First-principles data

According to DFT (PBEsol), AsBiHf3PRu3 (#174) (pressure: 2.5 GPa) has an electronic DOS in a window of about ±0.2 eV centered on the Fermi energy of 0.448 states/eV per atom. At the DFT (PBE) level, Sc2GaAl (Cmmm) shows an electronic DOS in a window of about ±0.2 eV centered on the Fermi energy of 0.594 states/eV per atom and a ⟨vF⟩ of 3.137 10⁵ m/s. According to DFT (PBEsol), BrF6K2Te (#225) has an electronic DOS in a window of about ±0.2 eV centered on the Fermi energy of 0.382 states/eV per atom. According to r2SCAN meta-GGA, Ti7V (#187) (ε_biax = +2% in the (0001) plane) has an electronic DOS in a window of about ±0.2 eV centered on the Fermi energy of 1.204 states/eV per atom. At the DFT-LDA level, RuPd (P4/mmm) shows an electronic DOS in a window of about ±0.2 eV centered on the Fermi energy of 1.478 states/eV per atom and a ⟨vF⟩ of 4.118 10⁵ m/s. According to r2SCAN meta-GGA, CoFe2Ni (#225) has an electronic DOS in a window of about ±0.2 eV centered on the Fermi energy of 1.255 states/eV per atom, a ⟨vF⟩ of 2.567 10⁵ m/s, a spin polarisation of the electronic states near the Fermi level of -78.47 % and a largest atomic spin magnetic moment of 3.034 μ_B. According to DFT (PBE), FeNi (Pm-3m) has an electronic DOS in a window of about ±0.2 eV centered on the Fermi energy of 1.600 states/eV per atom, a spin polarisation of the electronic states near the Fermi level of -80.97 % and a largest atomic spin magnetic moment of 2.835 μ_B. As measured, Fe0.5Ni0.5 (alloy, Fm-3m) has an ordered moment of 2.54 μB (single crystal, for Fe, 300 K, disordered, neutron scattering). At the DFT (PBEsol) level, Cd3Ga2Pt3 (#25) (pressure: 4 GPa) shows an electronic DOS in a window of about ±0.2 eV centered on the Fermi energy of 0.331 states/eV per atom. According to WC, InMgNi2 (#225) (at the lattice parameters of MgAg2In) has an electronic DOS in a window of about ±0.2 eV centered on the Fermi energy of 0.776 states/eV per atom, a ⟨vF⟩ of 4.795 10⁵ m/s and a largest atomic spin magnetic moment of 0.000 μ_B. At the revPBE level, CoNiSi4 (#123) (pressure: 1.5 GPa) shows an electronic DOS in a window of about ±0.2 eV centered on the Fermi energy of 0.181 states/eV per atom. At the r2SCAN+D4 level, rhombohedral Sb (R-3m) (remark: doubtful: the k-mesh, or the interpolation on it, may be too coarse) shows an electronic DOS in a window of about ±0.2 eV centered on the Fermi energy of 0.069 states/eV per atom. At the LDA+SOC level, alpha-tungsten disilicide (+1.2% [110] uniaxial strain) shows an electronic DOS in a window of about ±0.2 eV centered on the Fermi energy of 0.087 states/eV per atom.